First-principles data

ZnAu2SiS4 [I-42m] (at 2 gigapascals) was studied in HSE06@PBE, where its calculated band-gap energy equals 1.38 eV.

Experimentally, unstrained SiO2 (amorphous, fused silica) has a band gap of 9.0 eV (298 K). SiO2 [Fd-3m] (under biaxial strain of +1% in the (111) plane, other dimensions fixed) was studied in mBJ, where its calculated band-gap energy equals 8.63 eV.

Within HSE06@PBE, a sheet of SnSiS2Se2 (+1.5% biaxial strain in its plane) is found to have a calculated band-gap energy of 0.99 eV.

ordered RuSn0.5Si0.5 [P-6m2] (keeping the Fe2SnSi lattice) was studied in GGA-PBE, where its calculated band-gap energy equals 0.00 eV.

ordered MoSe0.5Te1.5 [P3m1] (under biaxial strain of +1% in the (0001) plane, other dimensions fixed) was studied in LDA, where its calculated band-gap energy equals 0.49 eV.

Within GW (G0W0 from PBE), LiAlF4 [P-43m] is found to have a calculated band-gap energy of 11.67 eV.

ordered AlTe0.25Se0.25S0.5 [P3m1] (keeping the Ga4TeSeS2 lattice) was studied in rSCAN, where its calculated band-gap energy equals 1.21 eV.

PbCd2S3 [Cc] (-3.6% uniaxial strain along [010]) was studied in r²SCAN+rVV10, where its calculated band-gap energy equals 2.09 eV.

Within GGA-PBEsol, VTa3O10 [Pm] (at 6 gigapascals) is found to have a calculated band-gap energy of 0.76 eV.

BaPt2S3 [P41212] (+0.8% biaxial strain in the (001) plane) was studied in HSE06@PBE, where its calculated band-gap energy equals 1.97 eV.

Within GGA-PBE, ordered YSc0.5Al0.5N2 [Pmm2] (keeping the Y2GaAlN4 lattice) is found to have a calculated band-gap energy of 0.70 eV.

Mo6SiAs [Pm-3] was studied in revPBE, where its calculated band-gap energy equals 0.00 eV.